DFT results

rev-vdW-DF2 gives Pb2BiTaO6 (lead bismuth tantalum oxide) (space group Pmm2, no. 25) (remark: doubtful) a hole effective mass mh* harmonically averaged over directions of 1.400 m_e.
r2SCAN predicts that RbScTi2O6 (rubidium scandium titanium oxide) (space group I-42m, no. 121) (at p = 10 GPa) has a hole effective mass mh* harmonically averaged over directions of 1.089 m_e.
PBE predicts that SrTiO3 (strontium titanium oxide) (space group Imma, no. 74) ((001) biaxial strain, ε = -1.6%) (remark: doubtful) has a hole effective mass mh* harmonically averaged over directions of 1.503 m_e.
WC gives TiWO5 (titanium tungsten oxide) (space group Pmc2_1, no. 26) (remark: doubtful) a hole effective mass mh* harmonically averaged over directions of 1.629 m_e.
PBE predicts that Ag5PS4Cl2 (space group Amm2, no. 38) ((010) biaxial strain, ε = +0.8%) has a hole effective mass mh* harmonically averaged over directions of 1.416 m_e, a strain energy per atom of 0.389 meV/atom and a half-trace of the in-plane stress tensor (compression negative) of 0.419 GPa.
RPBE predicts that Ba2LaNbO6 (space group C2/m) (+2% biaxial strain in the (001) plane) has a hole effective mass mh* harmonically averaged over directions of 2.109 m_e.
r²SCAN+rVV10 predicts that Lu2F3Cl3 (space group P-6m2, no. 187) (remark: doubtful) has a hole effective mass mh* harmonically averaged over directions of 1.062 m_e.
r²SCAN+rVV10 predicts that KMnCO3F (space group P-6m2, no. 187) (remark: not the ground state) has a hole effective mass mh* harmonically averaged over directions of 2.127 m_e and a maximum local spin moment of 4.620 μ_B.
PBEsol predicts that KCoO2 (potassium cobalt oxide) (space group Cmme, no. 67) ((110) biaxial strain, ε = -1%) (remark: doubtful) has a hole effective mass mh* harmonically averaged over directions of 1.012 m_e.
LDA gives Pb2ZrTiO6 (lead zirconium titanium oxide) (space group P4/mmm, no. 123) (at p = 5 GPa) a hole effective mass mh* harmonically averaged over directions of 0.405 m_e.
PBEsol predicts that ScAlO3 (scandium aluminum oxide) (space group R3m, no. 160) (uniaxial strain ε = -2% along [11-20]) has a hole effective mass mh* harmonically averaged over directions of 0.853 m_e, a strain energy per atom of 3.120 meV/atom and an axial stress under uniaxial loading (tensile positive) of -4.722 GPa.
PBE gives TaVSe5 (tantalum vanadium selenide) (space group Pm, no. 6) (remark: doubtful) a hole effective mass mh* harmonically averaged over directions of 2.346 m_e.
LDA predicts that LiNbO3 (lithium niobium oxide) (space group C2/m, no. 12) has a hole effective mass mh* harmonically averaged over directions of 1.619 m_e.
GLLB-SC gives BaSr2MgGe2O8 (space group P-3m1, no. 164) ((0001) biaxial strain, ε = -1.5%) (remark: doubtful) a hole effective mass mh* harmonically averaged over directions of 2.078 m_e.
SCAN gives NaBiTiSnO6 (space group R3, no. 146) (uniaxial strain ε = -2% along [11-20]) a hole effective mass mh* harmonically averaged over directions of 1.620 m_e.
LDA predicts that PbAs2S2Te2 (space group R-3m) (remark: doubtful: the gap is so narrow that the bands may be inverted) has a hole effective mass mh* harmonically averaged over directions of 0.117 m_e.
PBEsol predicts that Pb2TiSnO6 (lead titanium tin oxide) (space group Pmm2, no. 25) (at p = 4 GPa) has a hole effective mass mh* harmonically averaged over directions of 0.534 m_e.
PBE predicts that NaBiSn2O6 (sodium bismuth tin oxide) (space group P4mm, no. 99) (lattice fixed to that of NaBiTi2O6) (remark: doubtful) has a hole effective mass mh* harmonically averaged over directions of 0.902 m_e.
GLLB-SC predicts that SnPtS4 (space group C2/m) (-1.5% biaxial strain in the (001) plane) has a hole effective mass mh* harmonically averaged over directions of 0.602 m_e.
PBE gives Sr2HfTiO6 (strontium hafnium titanium oxide) (space group P4/mbm, no. 127) (remark: doubtful) a hole effective mass mh* harmonically averaged over directions of 1.766 m_e.
r2SCAN gives Sc3Ti2N3O4 (space group I-4m2, no. 119) a hole effective mass mh* harmonically averaged over directions of 0.421 m_e.
PBEsol predicts that MgZn2O3 (magnesium zinc oxide) (space group Cmc2_1, no. 36) ((001) biaxial strain, ε = -1.5%) (remark: doubtful: the differences between the cells may be largely numerical noise or rounding) has a hole effective mass mh* harmonically averaged over directions of 0.770 m_e.
LDA predicts that ordered Cd0.5Zn0.5Te (space group P3m1, no. 156) has a hole effective mass mh* harmonically averaged over directions of 0.182 m_e.
PBEsol gives ordered Hg0.25Zn0.75S (space group P3m1, no. 156) ((0001) biaxial strain, ε = +0.75%) a hole effective mass mh* harmonically averaged over directions of 0.356 m_e.
BLYP predicts that SrPbTi2O6 (strontium lead titanium oxide) (space group I-42m, no. 121) ((001) biaxial strain, ε = +1%) (remark: doubtful) has a hole effective mass mh* harmonically averaged over directions of 1.617 m_e.
PBEsol gives ZrSi5C6 (space group P3m1, no. 156) a hole effective mass mh* harmonically averaged over directions of 0.288 m_e.
LDA gives Sn2CO6 (space group C222, no. 21) (remark: doubtful) a hole effective mass mh* harmonically averaged over directions of 5.075 m_e.
r2SCAN gives Ba3ZrTi2O9 (barium zirconium titanium oxide) (space group Cmm2, no. 35) ((100) biaxial strain, ε = +0.8%) (remark: doubtful) a hole effective mass mh* harmonically averaged over directions of 1.290 m_e.
GLLB-SC predicts that ordered Ge0.5Si0.5O2 (space group Cmmm, no. 65) (+1.6% axial strain along [100] at fixed cross-section) has a hole effective mass mh* harmonically averaged over directions of 1.633 m_e.
PBEsol gives a 2D sheet of ordered WS1.5Se0.5 a hole effective mass mh* harmonically averaged over directions of 0.426 m_e.
optB88-vdW gives Zr4Pt3NiGe4 (zirconium platinum nickel germanide) (space group R3m, no. 160) a hole effective mass mh* harmonically averaged over directions of 0.484 m_e.
PBE gives Ag2GaAlS4 (silver gallium aluminum sulfide) (space group Aem2, no. 39) (remark: doubtful) a hole effective mass mh* harmonically averaged over directions of 0.963 m_e.